Ti2MoAl3 (Cmmm, No. 65) by r²SCAN → lattice parameter a 4.067 Å, b-axis lattice constant 10.91 Å, lattice constant c 4.217 Å, ρ 4.838 g cm⁻³, average nearest-neighbor distance 2.699 Å, shortest interatomic distance 2.688 Å
GaAl2BP4 (P3m1, No. 156) by SevenNet-l3i5 (machine-learned potential) → volume 18.5 A^3/atom
Ge5Si4C (11-20) surface (R3m, No. 160), film 3.8 angstroms in thickness by HSE06 (remark: doubtful: it includes the strain energy of another functional's geometry) → surface energy 0.74 J/m2
GaN (P42/mnm), Mn substituting for Ga, 1 in 16 by HSE06 → calculated widest gap in the density of states around E_F 1.639 eV, calculated HOMO-LUMO energy gap ΔE_HL 1.639 eV, total spin magnetic moment of the cell 4 Bohr magnetons, maximum site-projected spin moment 3.461 Bohr magnetons; vs lab value: undoped GaN (adamantine): band gap 3.4 eV (300 K)
Nb3V2W3 (Cmmm, No. 65) by MACE-MPA-0 (machine-learned potential) → Voigt–Reuss–Hill shear modulus 69.25 GPa, E_Hill 189.1 GPa, highest Γ-point phonon frequency of the simulation cell 248.6 1/cm, ΔH_mix relative to V5W3 (Cmmm) and Nb5W3 (Cmmm) 14.71 meV per atom, Poisson's ratio ν_H in the Hill approximation 0.365, polycrystalline longitudinal sound velocity 5.245 km/s
Cs3H2F (Immm), (001) surface, 19.6 Å film by r2SCAN+D3(BJ)-ATM → valence band maximum below the vacuum level 3.14 eV
K5AuI4 (001) surface (I4/mmm, No. 139), film 17.3 angstroms in thickness by GGA-PBEsol → valence band maximum below the vacuum level 5.35 eV
LiZn2AlO4 (I-42m), neutral Zn vacancy, 40-atom cell, from the pure elements by OFR2 (remark: doubtful: it includes the strain energy of another functional's geometry) → E_form 6.10 eV
SrCaAuAg (110) surface (F-43m, No. 216), film 7.9 angstroms in thickness by GGA-PBEsol → average nearest-neighbor distance 3.091 Å, vertical distance between the film's topmost and bottommost nuclei 5.515 Å, shortest interatomic distance 2.994 Å
half-Heusler YbPtSb by PET-OMat-S (machine-learned potential) → volume 23.4 A^3/atom
Rh2In2Sn (10-10) surface (P-3m1, No. 164), film 11.5 angstroms in thickness by LDA → calculated energy gap 0.00 eV
MnPt14Pd (P4/mmm), neutral Pd-on-Pt antisite (site 2 of 5), 32-atom cell, from the pure elements by r2SCAN+rVV10 → E_form -0.27 eV
BaSnNb2O8 (P-1, No. 2), neutral point defect Vac(O) (site 1 of 3), 36-site supercell, all Δμ = 0 relative to the elemental phases by r²SCAN → E_form 4.40 eV
V2Cr3MoMn6 (I4mm, No. 107) by SevenNet-l3i5 (machine-learned potential) → enthalpy of formation -0.17 eV/atom
cubic SnTe (11-20) surface, film 4.4 angstroms in thickness by vdW-DF2 (remark: doubtful: it includes the strain energy of another functional's geometry) → surface energy 0.14 J/m2
SrCu2O3 (Cmmm, No. 65), point defect P(O) (6-fold site), on 1 of 18 sublattice sites by MACE-MPA-0 (machine-learned potential) → substitution energy E_sub 4.73 eV